Formula	Space group	System	Theory	Remark	Result
ordered Hf0.75Ti0.25Ir3	P4/mmm	neutral Hf monovacancy (V_Hf) (site 2 of 2), supercell of 32 atoms	r2SCAN	-	average nearest-neighbor outward relaxation at the defect site -0.096 Å; largest displacement magnitude among host-lattice atoms 0.192 Å
CsTlO2	R-3m	neutral Cs vacancy, 28-atom cell	r2SCAN	-	average nearest-neighbor outward relaxation at the defect site 0.056 Å; largest displacement magnitude among host-lattice atoms 0.105 Å
BaCa3Pd	Pm-3m	neutral Pd vacancy, 40-atom cell	r2SCAN	-	average nearest-neighbor outward relaxation at the defect site 0.041 Å; largest displacement magnitude among host-lattice atoms 0.041 Å
Na2HSI	P21/m	neutral I monovacancy (V_I), supercell of 40 atoms	r2SCAN	-	average nearest-neighbor outward relaxation at the defect site -0.057 Å; largest displacement magnitude among host-lattice atoms 0.115 Å
ordered Sn0.25Si0.75	Pm	neutral Si monovacancy (V_Si) (site 9 of 9), supercell of 24 atoms	r2SCAN	-	average nearest-neighbor outward relaxation at the defect site -0.454 Å; largest displacement magnitude among host-lattice atoms 2.256 Å
Sn2Pt7Ba3	C2/m	neutral Sn monovacancy (V_Sn), supercell of 36 atoms	r2SCAN	-	average nearest-neighbor outward relaxation at the defect site -0.061 Å; largest displacement magnitude among host-lattice atoms 0.290 Å
In3Ga5As8	P1	neutral As vacancy (site 7 of 8), 32-atom cell	r2SCAN	-	average nearest-neighbor outward relaxation at the defect site -0.153 Å; largest displacement magnitude among host-lattice atoms 0.851 Å
AlGaMgSe3Te	P1	neutral antisite Ga on the Al sublattice (Ga_Al), supercell of 35 atoms	r2SCAN	-	average nearest-neighbor outward relaxation at the defect site 0.019 Å; largest displacement magnitude among host-lattice atoms 0.024 Å
ZnTiF6 (zinc hexafluorotitanate)	P-31c	neutral Ti monovacancy (V_Ti), supercell of 48 atoms	PBEsol	-	average nearest-neighbor outward relaxation at the defect site -0.116 Å; largest displacement magnitude among host-lattice atoms 1.152 Å
Li2TiF6 (lithium hexafluorotitanate)	P-31m	neutral F monovacancy (V_F), supercell of 27 atoms	r2SCAN	-	average nearest-neighbor outward relaxation at the defect site 0.302 Å; largest displacement magnitude among host-lattice atoms 0.393 Å
Hf3Fe8Ga	Cm	neutral Fe vacancy (site 2 of 4), 36-atom cell	r2SCAN	-	average nearest-neighbor outward relaxation at the defect site -0.051 Å; largest displacement magnitude among host-lattice atoms 0.071 Å
C15 Fe2Zr	Fd-3m	neutral Zr monovacancy (V_Zr), supercell of 24 atoms	r2SCAN	-	average nearest-neighbor outward relaxation at the defect site -0.048 Å; largest displacement magnitude among host-lattice atoms 0.287 Å
ordered PbS0.4Se0.6	C2/m	neutral antisite Pb on the S sublattice (Pb_S), supercell of 30 atoms	r2SCAN	-	average nearest-neighbor outward relaxation at the defect site 0.124 Å; largest displacement magnitude among host-lattice atoms 0.154 Å
Pt9RuMg2	P4/mmm	neutral Mg monovacancy (V_Mg), supercell of 24 atoms	r2SCAN	-	average nearest-neighbor outward relaxation at the defect site -0.038 Å; largest displacement magnitude among host-lattice atoms 0.073 Å
L12 Al3Pu	-	neutral Al monovacancy (V_Al), supercell of 32 atoms	PBEsol	-	average nearest-neighbor outward relaxation at the defect site 0.001 Å; largest displacement magnitude among host-lattice atoms 0.051 Å
CoRhRu	P3m1	neutral antisite Rh on the Ru sublattice (Rh_Ru), supercell of 27 atoms	PBEsol	-	average nearest-neighbor outward relaxation at the defect site 0.014 Å; largest displacement magnitude among host-lattice atoms 0.029 Å
YCuSi	P4/nmm	neutral Y vacancy, 24-atom cell	r2SCAN	-	average nearest-neighbor outward relaxation at the defect site -0.032 Å; largest displacement magnitude among host-lattice atoms 0.168 Å
ZnPt2Ir	Cmmm	neutral antisite Zn on the Pt sublattice (Zn_Pt), supercell of 32 atoms	r2SCAN	-	average nearest-neighbor outward relaxation at the defect site -0.012 Å; largest displacement magnitude among host-lattice atoms 0.116 Å
Pt4Si	P4/nmm	neutral Pt monovacancy (V_Pt) (12-fold site), supercell of 40 atoms	r2SCAN	-	average nearest-neighbor outward relaxation at the defect site -0.026 Å; largest displacement magnitude among host-lattice atoms 0.055 Å
W2NbTaS8	P3m1	neutral W monovacancy (V_W) (site 2 of 2), supercell of 36 atoms	r²SCAN+rVV10	-	average nearest-neighbor outward relaxation at the defect site 0.049 Å; largest displacement magnitude among host-lattice atoms 0.326 Å
Sn3GeSi10	R3m	neutral Si monovacancy (V_Si) (site 4 of 10), supercell of 42 atoms	r2SCAN	doubtful: a label or description may not fit the structure that was computed	average nearest-neighbor outward relaxation at the defect site -0.548 Å
RuPt4Cu2Al	P4/mmm	neutral Ru-on-Pt antisite, 32-atom cell	r2SCAN	-	average nearest-neighbor outward relaxation at the defect site -0.023 Å; largest displacement magnitude among host-lattice atoms 0.090 Å
Ga5InAs3Sb3	Pmm2	neutral antisite As on the Sb sublattice (As_Sb) (site 1 of 3), supercell of 24 atoms	r2SCAN	-	average nearest-neighbor outward relaxation at the defect site -0.128 Å; largest displacement magnitude among host-lattice atoms 0.142 Å
Be2Zn4SeTe5	Cm	neutral Be vacancy (next to 4 Te), 36-atom cell	r2SCAN	-	average nearest-neighbor outward relaxation at the defect site -0.012 Å; largest displacement magnitude among host-lattice atoms 0.138 Å